First-principles data

Crystal  Space group  Case  Theory  Result
SnZn2Nb  P4/mmm  -  GGA-PBEsol  frequency of the lowest Γ-point optical mode (negative values denote imaginary frequencies) 120.4 cm-1
BiScCa2O6  R-3  -  MACE-MPA-0 (machine-learned potential)  frequency of the lowest Γ-point optical mode (negative values denote imaginary frequencies) 63.80 cm-1
Ni8Co  I4/mmm  -  EAM (force field)  frequency of the lowest Γ-point optical mode (negative values denote imaginary frequencies) 176.0 cm-1
InAu5  P2/m  -  GGA-PBEsol  frequency of the lowest Γ-point optical mode (negative values denote imaginary frequencies) 56.77 cm-1
OsU2C2  I4/mmm  -  PET-OMat-S (machine-learned potential)  frequency of the lowest Γ-point optical mode (negative values denote imaginary frequencies) 99.05 cm-1
BiScTe  P4/nmm  -  HISS  frequency of the lowest Γ-point optical mode (negative values denote imaginary frequencies) 40.84 cm-1
Mg3Y2LuN3O3  C2/m  -  SevenNet-0 (machine-learned potential)  frequency of the lowest Γ-point optical mode (negative values denote imaginary frequencies) -136.7 cm-1
MoCu2Te4  I-42m  -  r²SCAN+rVV10  frequency of the lowest Γ-point optical mode (negative values denote imaginary frequencies) 61.47 cm-1
Cd2Sn2SeTe3  I4/mmm  -  PET-OMAD-S (machine-learned potential)  frequency of the lowest Γ-point optical mode (negative values denote imaginary frequencies) -49.02 cm-1
AlIn5P4Sb2  Cm  -  PET-OMAD-S (machine-learned potential)  frequency of the lowest Γ-point optical mode (negative values denote imaginary frequencies) 36.30 cm-1
GeSiO4  C2221  -  GGA-PBEsol  frequency of the lowest Γ-point optical mode (negative values denote imaginary frequencies) 61.99 cm-1; average high-frequency dielectric constant 2.580; direction-averaged n(0) 1.606
nickeline (nickel monoarsenide)  -  (0001) plane strained biaxially by +0.75%  r²SCAN  frequency of the lowest Γ-point optical mode (negative values denote imaginary frequencies) 107.0 cm-1